Computed values

Calculations on S substituting for P in In6PAs2Sb3 (P3m1) (1 in 4) with DFT-r2SCAN yield a cell length a of 4.481 Å, a unit cell dimension c of 21.77 Å, an average bond length at the dopant site (4 nearest neighbors) of 2.754 Å and a change in average atomic volume of 0.672 %.
With DFT (LDA), we obtain for L12 Fe$_{3}$Ga (No. 221) a DOS within ~0.4 eV of E$_{F}$ of 0.834 states/eV per atom, a spin polarization near the Fermi level of -13.05 % and a maximum local spin moment of 2.215 μ_B. Measurements on Fe3Ga (Fm-3m) find an ordered moment of 1.5 μB (for Fe, 298 K, site A).
With HSE12s, we obtain for a (001)-oriented LaCrF$_{6}$ surface (No. 225) (4.2 Å thick) an ionization potential (IP) of 8.4 eV.
With r²SCAN+SOC, we obtain for a neutral La vacancy (5-fold site) in La$_{3}$NPBi (No. 11) (supercell size: 24 atoms) a DOS within ~0.4 eV of E$_{F}$ of 0.432 states/eV per atom.
With vdW-DF2, we obtain for Hf substituting for Ti (8-fold site) in Ti5Si3 (P63/mcm) (1 in 30) (remark: doubtful: it includes the strain energy of another functional's geometry) a ΔE$_{sub}$ of 0.7 eV.
With DFT-PBEsol, we obtain for a substitutional La impurity at the Ba site in BaSF (No. 12) (1 in every 8 substituted) a net spin magnetisation per cell of 1 μ_B and a maximum local spin moment of 0.386 μ_B.
With DFT-r2SCAN, we obtain for a substitutional Li impurity at the Ag site in Ca$_{4}$Ag$_{2}$ZnGa (No. 166) (1 in every 8 substituted) a ΔE$_{sub}$ of 0.4 eV.
Calculations on a (100)-oriented Ag$_{7}$Cu$_{2}$ surface (No. 12) (8.6 Å thick) with PET-MAD-S 1.6 (machine-learned potential) yield an E$_{surf}$ of 1.3 J/m^2.
With DFT-PBEsol, we obtain for Mo substituting for Nb in RbB2NbO6 (Pmn21) (1 in 4) (remark: doubtful: two programs disagree under PBEsol) a maximum local spin moment of 0.793 μ_B.
With DFT-PBEsol, we obtain for Ca$_{4}$Fe$_{4}$P$_{4}$CN$_{3}$ (No. 107) a formation enthalpy of -0.9 eV atom⁻¹.
Calculations on In$_{2}$GaSb$_{3}$ (No. 12) with DFT (LDA) yield a DOS within ~0.4 eV of E$_{F}$ of 0.610 states/eV per atom.
Calculations on Sc$_{2}$Pd$_{2}$Sn (No. 166) with PBEsol+DMFT yield a largest local d moment surviving at long times in the paramagnet of 0.012 μ_B, a largest equal-time local magnetic moment of any d shell of 0.730 μ_B and a quasiparticle mass enhancement of 1.004.